Relaxed structures from a DFT study of a Si dangling bond (backed by two O and one Si) near the interface of SiO2 on Si(111)

They can include metastable forms and reference structures, such as a clean host or a free molecule. Learned potentials proposed many of the starting structures, and made any amorphous part.

A reaction's end (H8NO85Si182, net moment 1 μB), relaxed in r2SCAN:
276
Lattice="11.5491 0 0 0 13.3358 0 -0.2515 0.7446 30.4363" pbc="T T T"
Si 7.61 0.203 0.637
Si 9.537 3.624 0.557
Si 11.434 0.282 0.679
Si 1.95 3.454 0.727
Si 0.025 6.902 0.729
Si 3.749 6.932 0.733
Si 1.847 10.278 0.704
Si 5.604 10.337 0.683
Si 9.583 10.263 0.659
Si 3.778 0.392 0.768
Si 5.666 3.601 0.804
Si 7.607 6.854 0.833
Si 7.586 9.169 1.336
Si 7.639 2.464 1.384
Si 11.454 2.508 1.428
Si 1.845 12.523 1.42
Si 1.89 5.719 1.48
Si 9.601 5.809 1.472
Si 11.487 9.14 1.476
Si 3.747 9.156 1.506
Si 5.67 12.527 1.495
Si 9.538 12.473 1.467
Si 5.653 5.817 1.573
Si 3.812 2.502 1.741
Si 7.614 9.162 3.742
Si 7.641 2.474 3.777
Si 11.469 2.496 3.809
Si 1.87 5.777 3.844
Si 9.582 5.807 3.83
Si 11.474 9.145 3.829
Si 1.845 12.502 3.799
Si 5.689 12.502 3.85
Si 9.545 12.483 3.822
Si 5.682 5.823 3.906
Si 3.771 9.156 3.854
Si 3.788 2.49 4.032
Si 9.552 1.372 4.601
Si 7.639 4.699 4.592
Si 11.485 4.697 4.639
Si 1.847 8.019 4.603
Si 9.532 8.045 4.585
Si 5.709 8.062 4.62
Si 3.758 11.387 4.623
Si 7.617 11.366 4.593
Si 11.476 11.376 4.599
Si 1.822 1.365 4.65
Si 5.739 1.37 4.666
Si 3.776 4.721 4.72
Si 1.834 1.361 7.01
Si 5.729 1.365 7.012
Si 9.555 1.371 6.966
Si 3.783 4.715 7.048
Si 7.643 4.708 6.955
Si 11.487 4.704 6.989
Si 1.856 8.03 6.959
Si 9.546 8.043 6.959
Si 5.715 8.057 6.978
Si 3.771 11.381 6.986
Si 7.631 11.364 6.958
Si 11.476 11.374 6.961
Si 9.556 3.594 7.748
Si 11.479 6.935 7.749
Si 1.841 10.252 7.744
Si 7.645 0.242 7.765
Si 11.458 0.247 7.781
Si 3.781 0.265 7.78
Si 1.851 3.589 7.783
Si 5.729 3.597 7.76
Si 3.786 6.945 7.768
Si 7.628 6.93 7.761
Si 5.705 10.275 7.763
Si 9.555 10.262 7.757
Si 3.789 0.264 10.149
Si 1.864 3.591 10.13
Si 5.745 3.594 10.104
Si 9.566 3.598 10.099
Si -0.049 6.936 10.111
Si 3.795 6.932 10.116
Si 7.636 6.933 10.13
Si 1.844 10.244 10.101
Si 5.717 10.272 10.122
Si 9.567 10.266 10.125
Si 7.644 13.576 10.118
Si 11.461 13.578 10.141
Si -0.073 2.478 10.883
Si 3.814 2.512 10.883
Si 7.661 2.462 10.88
Si 1.877 5.815 10.899
Si 5.707 5.804 10.902
Si 9.577 5.826 10.872
Si -0.075 9.141 10.934
Si 3.782 9.155 10.869
Si 7.645 9.163 10.909
Si 1.851 12.459 10.88
Si 5.721 12.483 10.927
Si 9.539 12.473 10.957
Si -0.06 2.477 13.227
Si 3.838 2.535 13.231
Si 7.683 2.455 13.229
Si 9.598 5.828 13.219
Si 3.784 9.155 13.209
Si 1.845 12.441 13.228
Si 1.898 5.814 13.262
Si 5.71 5.793 13.263
Si -0.084 9.134 13.313
Si 7.654 9.17 13.274
Si 5.726 12.483 13.295
Si 9.518 12.48 13.334
Si 1.911 1.366 13.841
Si 7.685 4.689 13.924
Si 5.714 8.038 13.934
Si 5.74 1.398 14.014
Si -0.034 4.698 13.995
Si 1.887 8.035 14.026
Si 3.787 11.355 14.011
Si 9.595 1.381 14.107
Si 9.529 8.008 14.107
Si -0.101 11.369 14.065
Si 3.792 4.722 14.165
Si 7.608 11.351 14.19
Si 1.962 1.325 16.129
Si 7.719 4.654 16.241
Si -0.001 4.683 16.343
Si 5.726 8.042 16.253
Si 5.745 1.405 16.357
Si 1.926 8.052 16.382
Si 3.769 11.339 16.358
Si 11.396 11.363 16.427
Si 9.631 1.399 16.5
Si 9.485 7.951 16.503
Si 3.805 4.725 16.613
Si 7.571 11.328 16.621
Si 3.837 13.572 17.038
Si 1.844 3.441 17.123
Si -0.01 6.923 17.082
Si 1.796 10.285 17.084
Si 0.093 13.622 17.066
Si 5.832 3.629 17.15
Si 9.637 3.664 17.227
Si 7.471 6.783 17.15
Si 7.635 13.644 17.177
Si 3.884 7.043 17.28
Si 5.577 10.147 17.27
Si 9.518 10.159 17.308
H 3.793 13.592 18.519
O 0.569 0.483 18.656
O 6.929 6.478 18.715
O 1.69 10.319 18.729
O 7.457 0.558 18.807
O 1.527 3.058 18.752
O 6.174 3.868 18.767
O 9.779 3.903 18.88
O 4.1 7.398 18.931
O 5.243 9.814 18.886
O 9.591 9.912 18.963
Si 0.113 6.917 19.389
Si 1.223 1.657 19.548
Si 6.588 5.172 19.638
H 1.405 4.799 19.708
H 2.397 6.132 19.708
Si 4.548 8.701 19.854
N 1.474 5.785 19.992
O 10.325 6.257 20.045
O 0.628 8.286 20.104
Si 1.642 9.586 20.148
O 8.034 11.687 20.056
Si 9.547 4.809 20.204
Si 8.058 13.294 20.161
O 2.584 1.158 20.26
O 9.556 0.507 20.384
Si 8.928 10.38 20.362
O 7.961 4.918 20.465
O 3.147 9.153 20.543
O 0.172 1.936 20.741
O 5.329 5.371 20.663
H 1.451 5.858 21.026
O 7.995 9.251 21.042
O 5.543 8.468 21.136
O 1.135 10.648 21.238
O 10.071 10.725 21.432
O 7.207 13.755 21.421
Si 10.679 0.92 21.457
O 10.193 4.181 21.528
O 4.796 1.424 21.566
Si 3.199 1.493 21.707
O -0.12 12.912 21.936
Si 6.719 9.167 22.038
Si -0.106 11.299 22.028
O 2.745 2.99 22.17
Si 5.229 5.499 22.274
Si 6.051 0.871 22.409
O 1.401 6.636 22.632
O 6.307 10.639 22.573
O 10.1 1.811 22.691
O 6.663 6.11 22.666
O 3.946 6.408 22.74
O 2.656 13.789 22.832
Si 10.485 3.383 22.896
H 0.576 6.968 22.996
O 5.167 4.09 23.057
O 0.479 3.545 23.27
O 5.561 12.983 23.312
O 6.653 1.995 23.387
O 7.104 8.422 23.447
Si 2.035 3.387 23.584
O 0.005 10.845 23.558
Si 2.619 6.287 23.68
Si 6.042 11.561 23.874
Si 7.029 6.908 24.011
Si 6.028 3.261 24.146
O 9.719 4.06 24.126
O 2.569 4.767 24.188
Si 2.271 0.672 24.401
O 8.428 6.351 24.633
O 0.75 13.566 24.648
O 2.339 2.259 24.687
O 7.246 4.067 24.8
O 4.827 11.017 24.782
O 7.341 11.746 24.836
O 2.305 10.848 24.935
H 9.863 13.055 24.862
O 5.788 6.614 25.035
O 2.386 7.168 25.01
Si 0.72 10.573 24.97
Si 8.656 4.787 25.074
O 5.038 2.838 25.346
O 0.573 9.009 25.292
O 3.314 13.213 25.337
Si 3.555 11.627 25.574
Si 11.108 13.048 25.625
Si 1.472 7.945 26.108
O 0.027 11.544 26.06
Si 7.547 11.978 26.433
O 9.102 4.677 26.618
Si 5.729 6.265 26.629
O 7.525 13.547 26.813
Si 5.085 3.243 26.918
O 8.95 11.299 26.877
O 10.947 13.984 26.917
O 5.794 4.701 27.011
O 0.352 7.121 26.959
O 7.041 7.025 27.138
O 2.48 8.606 27.185
O 6.369 11.255 27.238
O 3.768 11.416 27.163
O 4.355 6.799 27.255
O 3.621 3.31 27.565
O 5.911 2.117 27.713
O 8.475 2.428 27.775
O 10.932 3.158 27.789
O 10.635 9.368 27.777
Si 7.307 1.35 27.944
O 1.561 1.765 27.906
Si 9.419 3.718 27.891
Si -0.039 1.661 28.031
Si 3.768 8.084 28.025
O 4.914 9.215 28.024
Si 5.032 10.825 27.997
O 9.468 7.048 28.081
Si 10.908 7.782 28.074
Si 9.315 10.273 28.076
O 8.07 9.238 28.225
Si 7.969 7.627 28.284
Si 2.684 2.63 28.685
O 9.215 4.439 29.326
O 7.33 0.726 29.429
O 9.472 11.108 29.443
O 11.069 1.075 29.467
O 0.017 7.61 29.527
O 3.375 7.678 29.52
O 5.082 11.359 29.506
O 3.517 1.576 29.599
O 1.98 3.811 29.562
H 1.61 10.977 29.647
O 7.266 7.222 29.661
H 5.249 4.366 29.758

A reaction's end (H8NO85Si182, net moment 1 μB), relaxed in r2SCAN:
276
Lattice="11.5491 0 0 0 13.3358 0 -0.2515 0.7446 30.4363" pbc="T T T"
Si 9.555 3.634 0.552
Si 7.617 0.202 0.653
Si 11.437 0.282 0.685
Si 1.962 3.447 0.717
Si 0.038 6.901 0.729
Si 3.764 6.937 0.739
Si 1.855 10.27 0.708
Si 5.609 10.337 0.691
Si 9.589 10.256 0.672
Si 3.782 0.384 0.76
Si 5.678 3.595 0.796
Si 7.623 6.855 0.833
Si 7.59 9.165 1.343
Si 7.655 2.466 1.377
Si 11.465 2.507 1.428
Si 1.85 12.516 1.417
Si 1.903 5.712 1.47
Si 9.615 5.81 1.477
Si 11.495 9.134 1.484
Si 3.755 9.154 1.518
Si 5.674 12.525 1.502
Si 9.545 12.467 1.475
Si 5.667 5.811 1.565
Si 3.824 2.495 1.731
Si 7.616 9.147 3.744
Si 7.649 2.463 3.77
Si 11.474 2.483 3.805
Si 1.875 5.76 3.835
Si 9.587 5.795 3.831
Si 11.479 9.13 3.833
Si 1.847 12.485 3.794
Si 9.549 12.467 3.827
Si 5.688 5.807 3.897
Si 3.774 9.139 3.858
Si 5.69 12.489 3.854
Si 3.793 2.474 4.022
Si 1.826 1.349 4.643
Si 9.556 1.358 4.599
Si 7.643 4.685 4.589
Si 11.489 4.683 4.635
Si 1.85 7.999 4.603
Si 5.712 8.043 4.621
Si 9.534 8.032 4.587
Si 3.759 11.367 4.619
Si 7.619 11.351 4.596
Si 11.478 11.36 4.603
Si 5.745 1.358 4.662
Si 3.78 4.705 4.713
Si 7.641 4.687 6.949
Si 1.834 1.337 7.001
Si 5.729 1.345 7.006
Si 9.553 1.35 6.961
Si 3.781 4.691 7.041
Si 11.484 4.682 6.983
Si 1.853 8.002 6.957
Si 5.713 8.03 6.978
Si 9.543 8.022 6.958
Si 3.768 11.348 6.975
Si 7.629 11.341 6.96
Si 11.472 11.35 6.962
Si 9.551 3.573 7.745
Si 11.472 6.91 7.749
Si 1.836 10.223 7.743
Si 3.779 0.23 7.76
Si 7.642 0.221 7.764
Si 11.455 0.225 7.778
Si 1.846 3.565 7.776
Si 5.727 3.577 7.76
Si 3.782 6.92 7.771
Si 7.625 6.906 7.764
Si 5.701 10.247 7.764
Si 9.55 10.238 7.765
Si 1.85 3.559 10.12
Si 5.731 3.569 10.105
Si 9.551 3.573 10.094
Si -0.066 6.903 10.108
Si 3.782 6.902 10.118
Si 7.624 6.903 10.131
Si 1.828 10.206 10.099
Si 5.705 10.237 10.122
Si 9.551 10.234 10.136
Si 3.778 13.547 10.117
Si 7.634 13.551 10.115
Si 11.45 13.552 10.137
Si 3.797 2.452 10.838
Si 7.646 2.437 10.884
Si 11.457 2.453 10.88
Si 1.858 5.785 10.899
Si 5.694 5.782 10.916
Si 9.56 5.796 10.885
Si -0.091 9.105 10.944
Si 3.766 9.124 10.878
Si 7.626 9.129 10.925
Si 1.835 12.421 10.87
Si 5.71 12.45 10.923
Si 9.526 12.448 10.961
Si 7.664 2.429 13.232
Si -0.087 2.453 13.223
Si 3.818 2.473 13.17
Si 9.578 5.799 13.235
Si 3.76 9.127 13.22
Si 1.826 12.405 13.216
Si 1.869 5.785 13.258
Si 5.691 5.778 13.28
Si -0.101 9.089 13.325
Si 7.626 9.127 13.294
Si 5.715 12.453 13.291
Si 9.503 12.453 13.337
Si 1.879 1.33 13.818
Si 7.66 4.662 13.941
Si 5.714 1.368 14.006
Si -0.056 4.67 14.021
Si 5.674 8.025 13.999
Si 3.771 11.335 14.013
Si 9.571 1.356 14.12
Si 3.765 4.642 14.076
Si 1.872 8 14.057
Si 9.503 7.978 14.139
Si 11.426 11.33 14.066
Si 7.593 11.318 14.196
Si 1.872 1.228 16.098
Si 5.724 1.34 16.349
Si 7.688 4.637 16.259
Si 5.682 8.077 16.331
Si 3.761 4.235 16.386
Si -0.018 4.696 16.369
Si 1.853 8.031 16.407
Si 3.741 11.327 16.356
Si 11.341 11.301 16.426
Si 9.599 1.392 16.516
Si 9.463 7.892 16.536
Si 7.577 11.303 16.626
Si 3.781 13.558 17.023
Si 1.738 3.312 17.099
Si 1.764 10.268 17.068
Si 0.022 13.539 17.065
Si 5.843 3.541 17.154
Si 9.621 3.67 17.244
Si 7.419 6.768 17.168
Si -0.044 6.908 17.191
Si 7.619 13.604 17.162
Si 9.49 10.096 17.337
Si 5.569 10.213 17.333
H 3.779 5.759 17.459
Si 3.825 7.296 17.5
H 3.729 13.588 18.503
O 0.521 13.718 18.643
O 1.511 2.925 18.713
O 6.867 6.471 18.719
O 1.718 10.303 18.701
O 7.394 0.526 18.782
O 6.089 3.877 18.763
O 9.752 3.923 18.883
O 9.579 9.917 18.995
O 5.265 10.033 18.975
O 4.099 7.698 19.074
Si 1.16 1.566 19.542
Si 0.211 6.851 19.511
H 1.451 4.793 19.733
Si 6.54 5.168 19.65
N 1.481 5.792 19.875
O 10.272 6.313 20.019
Si 4.53 8.972 19.991
O 7.941 11.643 20.025
O 0.661 8.318 20.116
Si 7.996 13.25 20.134
Si 9.532 4.866 20.2
Si 1.609 9.646 20.161
O 2.495 1.042 20.284
O 9.512 13.752 20.33
O 7.929 4.914 20.443
Si 8.889 10.383 20.383
H 2.217 6.077 20.5
O 0.076 1.901 20.687
O 5.298 5.382 20.683
O 3.137 9.438 20.669
O 7.995 9.238 21.087
O 1.005 10.771 21.133
O 5.509 8.643 21.248
Si 10.572 0.922 21.432
O 7.17 13.748 21.395
O 4.753 1.399 21.515
O 10.16 4.229 21.527
O 9.972 10.807 21.486
Si 3.155 1.464 21.688
Si -0.174 11.357 22.036
O 11.336 12.97 22.028
O 2.706 2.977 22.085
Si 6.745 9.247 22.118
Si 5.182 5.565 22.289
Si 6.028 0.92 22.371
O 9.901 1.839 22.594
O 6.407 10.745 22.628
O 6.624 6.178 22.666
O 3.916 6.494 22.73
O 1.41 7.086 22.663
Si 10.404 3.37 22.857
O 2.66 13.799 22.869
O 5.091 4.181 23.123
H 0.668 7.532 23.078
O 0.4 3.311 23.231
O 6.63 2.106 23.272
O 5.588 13.081 23.365
Si 1.968 3.407 23.473
O 7.1 8.477 23.518
O 0.041 10.838 23.538
Si 2.543 6.429 23.615
Si 6.082 11.66 23.914
O 2.33 4.876 23.955
Si 7.017 6.942 24.024
Si 6.008 3.31 24.128
O 9.713 4.071 24.123
Si 2.301 0.762 24.431
O 2.404 2.362 24.633
O 8.419 6.371 24.63
O 0.78 13.672 24.718
O 7.235 4.096 24.793
O 4.861 11.104 24.808
H 9.896 13.089 24.837
O 2.336 10.925 24.93
O 7.378 11.823 24.877
Si 0.759 10.604 24.953
Si 8.651 4.807 25.061
O 5.783 6.639 25.054
O 2.443 7.141 25.075
O 5.08 2.804 25.348
O 0.643 9.036 25.284
O 3.333 13.297 25.383
Si 3.576 11.707 25.586
Si 11.125 13.082 25.626
O 0.044 11.57 26.033
Si 1.517 7.96 26.116
Si 7.578 12.028 26.47
O 9.098 4.689 26.611
Si 5.732 6.268 26.638
O 7.566 13.596 26.843
Si 5.088 3.232 26.91
O 8.976 11.334 26.905
O 10.909 13.973 26.946
O 5.774 4.699 27.007
O 0.379 7.154 26.964
O 7.061 7 27.151
O 2.504 8.638 27.207
O 3.786 11.461 27.174
O 4.381 6.815 27.299
O 6.397 11.312 27.281
O 3.615 3.286 27.546
O 5.907 2.128 27.747
O 8.463 2.476 27.845
O 10.931 3.165 27.787
O 10.655 9.391 27.785
O 1.547 1.752 27.906
Si 9.429 3.752 27.892
Si 7.311 1.38 27.977
Si -0.054 1.664 28.033
Si 3.796 8.116 28.033
O 4.942 9.248 28.018
Si 5.046 10.859 28.001
O 9.493 7.066 28.076
Si 10.931 7.803 28.071
Si 9.329 10.283 28.08
O 8.084 9.245 28.205
Si 7.99 7.632 28.275
Si 2.681 2.614 28.669
O 9.256 4.488 29.329
O 7.329 0.726 29.45
O 11.062 1.09 29.479
O 0.029 7.625 29.532
O 3.398 7.722 29.534
O 9.475 11.099 29.462
O 5.073 11.369 29.523
O 3.512 1.56 29.592
O 1.988 3.799 29.556
O 7.296 7.237 29.662
H 1.62 10.958 29.651
H 5.262 4.358 29.751

A reaction's end (H8NO85Si182, net moment 1 μB), relaxed in HSE06:
276
Lattice="11.5491 0 0 0 13.3358 0 -0.2515 0.7446 30.4363" pbc="T T T"
Si 9.545 3.618 0.564
Si 7.609 0.21 0.657
Si 11.443 0.282 0.698
Si 0.026 6.904 0.739
Si 3.755 6.933 0.739
Si 1.848 10.283 0.731
Si 5.602 10.337 0.694
Si 9.584 10.261 0.677
Si 3.78 0.396 0.795
Si 1.957 3.457 0.75
Si 5.674 3.602 0.835
Si 7.614 6.858 0.853
Si 7.647 2.467 1.407
Si 11.46 2.507 1.446
Si 7.586 9.172 1.357
Si 1.85 12.525 1.448
Si 1.894 5.723 1.488
Si 9.607 5.805 1.483
Si 11.489 9.141 1.495
Si 3.748 9.155 1.521
Si 5.672 12.526 1.509
Si 9.541 12.475 1.475
Si 5.659 5.82 1.588
Si 3.818 2.505 1.765
Si 7.646 2.476 3.794
Si 11.471 2.497 3.823
Si 9.585 5.806 3.839
Si 11.475 9.146 3.844
Si 7.615 9.164 3.757
Si 1.847 12.503 3.819
Si 9.547 12.485 3.831
Si 1.872 5.78 3.851
Si 5.684 5.827 3.918
Si 3.773 9.156 3.866
Si 5.69 12.502 3.862
Si 3.79 2.492 4.052
Si 9.555 1.372 4.614
Si 7.641 4.702 4.602
Si 11.489 4.699 4.648
Si 1.849 8.02 4.613
Si 9.533 8.044 4.594
Si 5.711 8.064 4.633
Si 3.76 11.386 4.635
Si 7.62 11.368 4.603
Si 11.475 11.377 4.61
Si 1.823 1.367 4.665
Si 5.742 1.37 4.676
Si 3.777 4.725 4.729
Si 1.834 1.363 7.019
Si 5.729 1.365 7.018
Si 9.556 1.373 6.974
Si 7.643 4.711 6.961
Si 11.488 4.707 6.996
Si 1.856 8.032 6.966
Si 9.546 8.044 6.965
Si 5.715 8.059 6.987
Si 3.771 11.382 6.994
Si 7.632 11.367 6.965
Si 11.474 11.376 6.967
Si 3.782 4.718 7.054
Si 1.84 10.253 7.748
Si 7.646 0.243 7.769
Si 11.458 0.248 7.786
Si 3.781 0.267 7.785
Si 1.851 3.592 7.787
Si 5.729 3.599 7.76
Si 9.556 3.597 7.751
Si 3.785 6.948 7.773
Si 7.628 6.931 7.766
Si 11.478 6.937 7.753
Si 5.705 10.277 7.768
Si 9.555 10.263 7.76
Si 3.787 0.266 10.15
Si 1.862 3.593 10.131
Si 5.744 3.596 10.102
Si 9.564 3.601 10.099
Si -0.051 6.938 10.111
Si 3.793 6.934 10.116
Si 7.634 6.934 10.131
Si 1.84 10.245 10.101
Si 5.716 10.275 10.124
Si 9.565 10.267 10.124
Si 7.642 13.578 10.118
Si 11.459 13.579 10.142
Si -0.075 2.48 10.877
Si 3.814 2.514 10.878
Si 7.66 2.465 10.875
Si 1.874 5.817 10.895
Si 5.705 5.806 10.897
Si 9.576 5.828 10.87
Si -0.078 9.142 10.931
Si 3.78 9.158 10.864
Si 7.644 9.164 10.904
Si 1.849 12.46 10.877
Si 5.719 12.486 10.924
Si 9.537 12.474 10.952
Si -0.064 2.479 13.217
Si 3.837 2.539 13.223
Si 7.679 2.458 13.221
Si 9.594 5.831 13.215
Si 3.779 9.157 13.2
Si 1.841 12.443 13.221
Si 1.894 5.816 13.253
Si 5.705 5.793 13.254
Si -0.088 9.136 13.307
Si 7.652 9.17 13.264
Si 5.721 12.488 13.287
Si 9.515 12.482 13.324
Si 1.909 1.37 13.824
Si 7.681 4.69 13.913
Si 5.71 8.039 13.918
Si 5.738 1.401 14.006
Si -0.037 4.699 13.984
Si 1.883 8.037 14.013
Si 3.784 11.357 13.999
Si 9.592 1.382 14.092
Si 9.526 8.01 14.102
Si -0.105 11.371 14.054
Si 3.787 4.725 14.152
Si 7.603 11.352 14.171
Si 1.962 1.328 16.109
Si 7.712 4.655 16.227
Si 5.722 8.044 16.233
Si 5.743 1.409 16.349
Si -0.003 4.683 16.329
Si 3.763 11.342 16.341
Si 1.92 8.054 16.363
Si 11.389 11.366 16.412
Si 9.628 1.401 16.479
Si 9.479 7.955 16.495
Si 3.8 4.729 16.591
Si 7.562 11.33 16.592
Si 0.093 13.628 17.042
Si 3.834 13.574 17.018
Si 1.843 3.441 17.109
Si 5.824 3.636 17.138
Si 7.464 6.784 17.134
Si -0.014 6.922 17.066
Si 1.789 10.286 17.063
Si 9.632 3.666 17.206
Si 5.572 10.148 17.248
Si 7.636 13.641 17.157
Si 3.882 7.049 17.26
Si 9.505 10.168 17.293
H 3.781 13.596 18.498
O 0.573 0.492 18.628
O 1.535 3.057 18.738
O 6.918 6.479 18.694
O 1.686 10.311 18.706
O 7.47 0.537 18.786
O 6.152 3.882 18.754
O 9.77 3.905 18.857
O 4.099 7.405 18.91
O 5.246 9.813 18.861
O 9.56 9.944 18.947
Si 0.122 6.91 19.375
Si 1.228 1.656 19.528
Si 6.581 5.179 19.624
H 1.428 4.811 19.702
H 2.409 6.15 19.682
Si 4.552 8.705 19.833
N 1.493 5.798 19.977
O 10.346 6.237 20.035
O 0.634 8.283 20.081
Si 1.645 9.584 20.124
O 8.024 11.699 20.1
O 2.587 1.156 20.244
Si 9.545 4.802 20.185
Si 8.057 13.306 20.156
O 9.557 0.508 20.371
O 7.962 4.931 20.434
Si 8.921 10.387 20.361
O 3.151 9.159 20.516
O 0.178 1.918 20.724
O 5.338 5.372 20.669
H 1.476 5.882 21.008
O 7.993 9.252 21.034
O 5.544 8.476 21.118
O 1.137 10.643 21.212
Si 10.684 0.908 21.44
O 10.08 10.699 21.421
O 7.206 13.816 21.395
O 10.162 4.157 21.512
O 4.785 1.415 21.57
Si 3.189 1.485 21.697
O -0.13 12.893 21.918
Si 6.724 9.151 22.033
Si -0.101 11.283 22.011
O 2.734 2.979 22.158
Si 5.238 5.484 22.281
Si 6.047 0.87 22.402
O 1.426 6.645 22.617
O 6.311 10.606 22.601
O 10.112 1.796 22.677
O 6.673 6.08 22.677
O 3.964 6.396 22.762
O 2.641 13.785 22.819
Si 10.475 3.371 22.878
H 0.61 7.001 22.969
O 5.171 4.074 23.057
O 0.468 3.555 23.238
O 5.582 12.956 23.276
O 6.625 1.973 23.413
O 7.127 8.39 23.425
O 0.028 10.826 23.538
Si 2.018 3.382 23.564
Si 2.623 6.28 23.679
Si 6.046 11.55 23.881
Si 7.048 6.888 24.011
O 9.712 4.033 24.116
Si 6.02 3.254 24.159
O 2.552 4.758 24.169
Si 2.26 0.668 24.387
O 8.44 6.324 24.636
O 0.747 13.548 24.646
O 2.311 2.253 24.667
O 7.248 4.048 24.806
O 4.822 11.028 24.788
O 2.304 10.851 24.949
O 7.333 11.748 24.855
H 9.856 13.082 24.892
O 5.813 6.622 25.045
O 2.372 7.146 25.014
Si 0.724 10.565 24.959
Si 8.662 4.76 25.075
O 0.583 9.002 25.284
O 3.311 13.219 25.32
O 5.027 2.858 25.363
Si 3.553 11.639 25.577
Si 11.114 13.041 25.635
O 0.009 11.525 26.039
Si 1.465 7.933 26.108
Si 7.537 11.976 26.452
O 9.116 4.646 26.616
Si 5.738 6.275 26.636
O 7.511 13.54 26.84
Si 5.089 3.257 26.932
O 8.938 11.301 26.901
O 10.995 13.957 26.942
O 5.795 4.713 27.021
O 0.34 7.127 26.965
O 7.043 7.029 27.161
O 2.47 8.585 27.19
O 3.767 11.443 27.167
O 4.364 6.81 27.252
O 6.359 11.251 27.251
O 3.637 3.322 27.6
O 5.924 2.133 27.715
O 8.488 2.41 27.784
O 10.941 3.137 27.793
O 10.627 9.369 27.785
O 1.581 1.777 27.929
Si 9.432 3.698 27.897
Si 7.306 1.352 27.96
Si -0.014 1.651 28.049
Si 3.763 8.082 28.028
O 4.887 9.229 28.02
Si 5.019 10.834 28.005
O 9.467 7.05 28.093
Si 10.903 7.786 28.083
Si 9.311 10.271 28.091
O 8.07 9.237 28.237
Si 7.972 7.63 28.301
Si 2.696 2.64 28.713
O 9.231 4.414 29.335
O 7.32 0.749 29.45
O 11.1 1.075 29.487
O 0.006 7.62 29.538
O 3.391 7.678 29.528
O 9.472 11.092 29.464
O 5.076 11.35 29.518
O 3.519 1.584 29.63
O 1.99 3.818 29.589
O 7.28 7.233 29.682
H 1.609 10.99 29.675
H 5.263 4.363 29.79
